DFT results

Fm-3m LiF(100) on P4/nmm LaCuOSe(102) / r²SCAN+rVV10 with HSE06 band edges / valence-band offset (LiF minus LaCuOSe): -5.38 eV / conduction-band offset (LiF minus LaCuOSe): 3.85 eV
hexagonal CdS(11-20)/rhombohedral RbYS2(10-14) heterointerface, coincidence cell 2 / r²SCAN+rVV10 with HSE06 band edges / valence-band offset (CdS minus RbYS2): -0.305 eV / conduction-band offset (CdS minus RbYS2): -1.33 eV
Fm-3m CaO(100) on P21/c La2SiO5(10-1), fit 2 / r²SCAN+rVV10 with HSE06 band edges / valence-band offset (CaO minus La2SiO5): 0.582 eV / conduction-band offset (CaO minus La2SiO5): -0.348 eV
high-temperature BaSiO3(001)/rhombohedral ZnSnF6(11-20) heterointerface / r²SCAN+rVV10 with HSE06 band edges / valence-band offset (BaSiO3 minus ZnSnF6): 2.59 eV / conduction-band offset (BaSiO3 minus ZnSnF6): 2.73 eV
tetragonal SnO2(101)/rhombohedral MgB9N(0001) heterointerface / r²SCAN+rVV10 with HSE06 band edges / valence-band offset (SnO2 minus MgB9N): -2.35 eV / conduction-band offset (SnO2 minus MgB9N): -1.85 eV
cubic ZnSe(100)/hexagonal ZnS(10-10) heterointerface / r²SCAN+rVV10 with HSE06 band edges / valence-band offset (ZnSe minus ZnS): 0.819 eV / conduction-band offset (ZnSe minus ZnS): -0.281 eV
tetragonal CuAlSe2(103)/tetragonal CuInSe2(103) heterointerface / r²SCAN+rVV10 with HSE06 band edges / valence-band offset (CuAlSe2 minus CuInSe2): -0.289 eV / conduction-band offset (CuAlSe2 minus CuInSe2): 1.28 eV
F-43m CdSe(100) on R-3m CuCrO2(1-102) / r²SCAN+rVV10 with HSE06 band edges / valence-band offset (CdSe minus CuCrO2): 0.0662 eV / conduction-band offset (CdSe minus CuCrO2): -1.80 eV
rhombohedral KTbS2(0001)/rhombohedral Al2O3(0001) heterointerface / r²SCAN+rVV10 with HSE06 band edges (remark: 4f levels left out) / valence-band offset (KTbS2 minus Al2O3): 2.65 eV / conduction-band offset (KTbS2 minus Al2O3): -2.40 eV
cubic LiCl(100)/rhombohedral RhF3(01-12) heterointerface / r²SCAN+rVV10 with HSE06 band edges / valence-band offset (LiCl minus RhF3): 0.658 eV / conduction-band offset (LiCl minus RhF3): 5.35 eV
hexagonal MoTe2(0001)/orthorhombic PbBr2(001) heterointerface / r²SCAN+rVV10 with HSE06 band edges / valence-band offset (MoTe2 minus PbBr2): 1.76 eV / conduction-band offset (MoTe2 minus PbBr2): -0.545 eV
trigonal Mg3Sb2(10-11)/trigonal La2O3(0001) heterointerface, coincidence cell 2 / r²SCAN+rVV10 with HSE06 band edges / valence-band offset (Mg3Sb2 minus La2O3): 3.43 eV / conduction-band offset (Mg3Sb2 minus La2O3): -1.32 eV
ReO3-type ScF3(110)/cubic ZnSe(110) heterointerface / r²SCAN+rVV10 with HSE06 band edges / valence-band offset (ScF3 minus ZnSe): -5.10 eV / conduction-band offset (ScF3 minus ZnSe): 1.35 eV
R-3m NaHoS2(10-14) on F-43m AlAs(100) / r²SCAN+rVV10 with HSE06 band edges (remark: 4f levels left out) / valence-band offset (NaHoS2 minus AlAs): -1.80 eV / conduction-band offset (NaHoS2 minus AlAs): -0.674 eV
Pmn21 Te2SO7(010) on F-43m CdTe(100) / r²SCAN+rVV10 with HSE06 band edges / valence-band offset (Te2SO7 minus CdTe): -4.24 eV / conduction-band offset (Te2SO7 minus CdTe): -0.709 eV
rhombohedral Al2O3(01-12)/monoclinic ZnSiO3(110) heterointerface / r²SCAN+rVV10 with HSE06 band edges / valence-band offset (Al2O3 minus ZnSiO3): 1.20 eV / conduction-band offset (Al2O3 minus ZnSiO3): 3.84 eV
B1 MgO(100)/rhombohedral RbLuSe2(0001) heterointerface / r²SCAN+rVV10 with HSE06 band edges / valence-band offset (MgO minus RbLuSe2): -4.40 eV / conduction-band offset (MgO minus RbLuSe2): -0.365 eV
rhombohedral YOF(0001)/orthorhombic Y3TaO7(110) heterointerface / r²SCAN+rVV10 with HSE06 band edges / valence-band offset (YOF minus Y3TaO7): 0.0527 eV / conduction-band offset (YOF minus Y3TaO7): 1.65 eV
P63mc GaN(10-10) on Cmc21 Si2N2O(110) / r²SCAN+rVV10 with HSE06 band edges / valence-band offset (GaN minus Si2N2O): 0.358 eV / conduction-band offset (GaN minus Si2N2O): -3.09 eV
orthorhombic Ag2BaSnSe4(001)/zinc-blende BN(110) heterointerface / r²SCAN+rVV10 with HSE06 band edges / valence-band offset (Ag2BaSnSe4 minus BN): 2.22 eV / conduction-band offset (Ag2BaSnSe4 minus BN): -2.70 eV
monoclinic SrNb2O6(010)/cubic PbSe(110) heterointerface / r²SCAN+rVV10 with HSE06 band edges / valence-band offset (SrNb2O6 minus PbSe): -3.53 eV / conduction-band offset (SrNb2O6 minus PbSe): 0.668 eV
Fm-3m NaF(100) on Pm-3m Ca3PN(100), fit 3 / r²SCAN+rVV10 with HSE06 band edges / valence-band offset (NaF minus Ca3PN): -6.36 eV / conduction-band offset (NaF minus Ca3PN): 0.859 eV
cubic SrS(100)/tetragonal AgAlSe2(101) heterointerface / r²SCAN+rVV10 with HSE06 band edges / valence-band offset (SrS minus AgAlSe2): 0.0304 eV / conduction-band offset (SrS minus AgAlSe2): 1.13 eV
cubic LaAlO3(110)/cubic CdTe(110) heterointerface / r²SCAN+rVV10 with HSE06 band edges / valence-band offset (LaAlO3 minus CdTe): -2.69 eV / conduction-band offset (LaAlO3 minus CdTe): 0.890 eV
hexagonal AlN(11-20)/orthorhombic SrCO3(101) heterointerface / r²SCAN+rVV10 with HSE06 band edges / valence-band offset (AlN minus SrCO3): 2.11 eV / conduction-band offset (AlN minus SrCO3): 1.36 eV
trigonal MgBr2(0001)/rhombohedral La2GeI2(0001) heterointerface / r²SCAN+rVV10 with HSE06 band edges / valence-band offset (MgBr2 minus La2GeI2): -2.82 eV / conduction-band offset (MgBr2 minus La2GeI2): 2.01 eV
tetragonal BaAl2Te4(100)/β-TeO3(11-20) heterointerface / r²SCAN+rVV10 with HSE06 band edges / valence-band offset (BaAl2Te4 minus TeO3): 2.92 eV / conduction-band offset (BaAl2Te4 minus TeO3): 1.78 eV
B1 MgO(100)/orthorhombic perovskite KNbO3(100) heterointerface / r²SCAN+rVV10 with HSE06 band edges / valence-band offset (MgO minus KNbO3): 0.868 eV / conduction-band offset (MgO minus KNbO3): 4.27 eV
tetragonal SrHCl(001)/cubic Ge(100) heterointerface / r²SCAN+rVV10 with HSE06 band edges / valence-band offset (SrHCl minus Ge): -1.79 eV / conduction-band offset (SrHCl minus Ge): 2.58 eV
orthorhombic SrZnO2(001)/cubic Ge(111) heterointerface / r²SCAN+rVV10 with HSE06 band edges / valence-band offset (SrZnO2 minus Ge): -3.27 eV / conduction-band offset (SrZnO2 minus Ge): -0.0816 eV
cubic NaBr(110)/tetragonal AgYTe2(001) heterointerface, coincidence cell 2 / r²SCAN+rVV10 with HSE06 band edges / valence-band offset (NaBr minus AgYTe2): -3.40 eV / conduction-band offset (NaBr minus AgYTe2): 0.505 eV
cubic ZnTe(110)/orthorhombic Zn2SnO4(010) [spinel (110)] heterointerface / r²SCAN+rVV10 with HSE06 band edges / valence-band offset (ZnTe minus Zn2SnO4): 2.27 eV / conduction-band offset (ZnTe minus Zn2SnO4): 1.49 eV